compound & space group & case & theory & remark & result \\
\hline
alpha-quartz SiO2 & #154 & lithium–magnesium complex (Li_i–Mg_Si), charge +1, spin 1, about C2 symmetry, nucleus: Li with 4 O at 1.89 to 2.04 Å and 1 Mg at 2.58 Å, part of the defect, 4.06 Å from the atom with the most spin & HSE06 & the ground state is unsure & isotropic hyperfine constant a(⁷Li) -0.17 MHz; anisotropic ⁷Li hyperfine constant b (A∥ = a + 2b) 0.31 MHz; C_Q(⁷Li) -0.15 MHz; Voronoi spin population of the atom 0.000 electrons \\
wurtzite AlN & P63mc & Li on Al's site next to Sc on Al's site, charge +1, spin 3/2, about Cs symmetry, nucleus: Li with 4 N at 1.99 to 2.11 Å, part of the defect, 2.11 Å from the atom with the most spin & PBEsol on HSE06 geometries & - & isotropic hyperfine constant a(⁷Li) -3.44 MHz; anisotropic ⁷Li hyperfine constant b (A∥ = a + 2b) -0.73 MHz; C_Q(⁷Li) 0.05 MHz; Voronoi spin population of the atom 0.098 electrons \\
baddeleyite-type HfO2 & - & lithium–scandium complex (Li_i–Sc_Hf), charge +1, spin 1/2, about C1 symmetry, nucleus: Li with 5 O at 1.83 to 2.14 Å, 1 Sc at 2.43 Å and 2 Hf at 2.66 to 2.81 Å, part of the defect, 2.14 Å from the atom with the most spin & DD-PBE0 on HSE06 geometries & - & isotropic hyperfine constant a(⁷Li) -3.61 MHz; anisotropic ⁷Li hyperfine constant b (A∥ = a + 2b) 2.09 MHz; C_Q(⁷Li) 0.21 MHz; Voronoi spin population of the atom -0.004 electrons \\
ZnO & - & lithium–copper complex (Li_i–Cu_Zn), charge +1, spin 1/2, about C1 symmetry, nucleus: Li with 3 O at 1.87 to 1.97 Å, 1 Cu at 2.41 Å and 5 Zn at 2.41 to 2.54 Å, part of the defect, 2.41 Å from the atom with the most spin & r2SCAN on HSE06 geometries & - & isotropic hyperfine constant a(⁷Li) -0.75 MHz; anisotropic ⁷Li hyperfine constant b (A∥ = a + 2b) 1.43 MHz; C_Q(⁷Li) -0.17 MHz; Voronoi spin population of the atom -0.003 electrons \\
GaN & - & zinc–lithium complex (ZnGa–LiGa), charge -1, spin 1, about Cs symmetry, nucleus: Li with 4 N at 1.94 to 2.28 Å, part of the defect, 2.28 Å from the atom with the most spin & HSE06 & - & isotropic hyperfine constant a(⁷Li) -1.32 MHz; anisotropic ⁷Li hyperfine constant b (A∥ = a + 2b) -1.70 MHz; C_Q(⁷Li) 0.35 MHz; asymmetry of the EFG tensor 0.59; Voronoi spin population of the atom 0.067 electrons; spin-up minus spin-down p occupation in the atom's PAW sphere 0.007 electrons \\